## hexagonal MoN (molybdenum mononitride) (#194), Ag incorporated on the Mo sublattice (site 2 of 2), sublattice concentration 1/16
DFT-PBEsol results
lattice constant a: 2.846 angstrom
c lattice constant: 11.32 angstrom
average bond length at the dopant site (6 nearest neighbors): 2.302 angstrom
ΔV_atom/V_atom: 1.431 %

## tetragonal ordered CdS0.5Se0.5 (#115), Br incorporated on the Se sublattice, sublattice concentration 1/8
DFT (r2SCAN) results
lattice constant a: 4.272 angstrom
c lattice constant: 12.08 angstrom
average bond length at the dopant site (4 nearest neighbors): 2.882 angstrom
ΔV_atom/V_atom: 1.878 %

## tetragonal Rb5Hg19 (#87), Au incorporated on the Hg sublattice (4-fold site), sublattice concentration 1/19
DFT (r2SCAN) results
lattice constant a: 11.82 angstrom
c lattice constant: 10.78 angstrom
average bond length at the dopant site (4 nearest neighbors): 2.880 angstrom
ΔV_atom/V_atom: -1.117 %

## MnFe4Co2 (Fmm2)
DFT (r2SCAN) results
lattice constant a: 2.820 angstrom
unit cell dimension b: 4.011 angstrom
c lattice constant: 28.05 angstrom

## Ti3ZnN (Cmcm), Cu substituting for Zn, 16.7% Cu
DFT (r2SCAN) results
lattice constant a: 3.059 angstrom
unit cell dimension b: 10.62 angstrom
c lattice constant: 8.268 angstrom
average bond length at the dopant site (8 nearest neighbors): 2.667 angstrom
ΔV_atom/V_atom: -0.525 %

## Zr3TaSe8, P incorporated on the Se sublattice (site 4 of 4) in a sheet, 12.5% P substitution
DFT (r2SCAN) results
lattice constant a: 3.734 angstrom
unit cell dimension b: 13.04 angstrom
distance between the outermost atomic planes: 3.213 angstrom
average bond length at the dopant site (3 nearest neighbors): 2.527 angstrom
relative change in area per atom: 1.153 %

## monoclinic Ti5Pd (#10)
DFT-PBEsol results
lattice constant a: 4.378 angstrom
unit cell dimension b: 3.208 angstrom
c lattice constant: 7.158 angstrom
volumetric mass density: 5.997 g cm⁻³
mean distance to the closest neighbouring atom: 2.708 angstrom
avg. distance from Pd to its 8 NNs: 2.705 angstrom

## Y3Sc2InN6 (Cm)
DFT (r2SCAN) results
lattice constant a: 17.26 angstrom
unit cell dimension b: 3.351 angstrom
c lattice constant: 5.824 angstrom

## In3Al2N3As2 (Cm)
DFT (r2SCAN) results
lattice constant a: 12.29 angstrom
unit cell dimension b: 3.654 angstrom
c lattice constant: 9.212 angstrom

## rhombohedral BeZn4S5 (#160), Au incorporated on the Zn sublattice (site 1 of 4), sublattice concentration 1/12
DFT (r2SCAN) results
lattice constant a: 3.740 angstrom
c lattice constant: 46.34 angstrom
average bond length at the dopant site (4 nearest neighbors): 2.437 angstrom
ΔV_atom/V_atom: 0.847 %

## orthorhombic WMoRuNi (#47)
DFT (r2SCAN) results
lattice constant a: 3.798 angstrom
unit cell dimension b: 3.805 angstrom
c lattice constant: 3.820 angstrom

## orthorhombic Hf2CoGe2 (#65)
DFT (r2SCAN) results
lattice constant a: 8.815 angstrom
unit cell dimension b: 8.815 angstrom
c lattice constant: 4.187 angstrom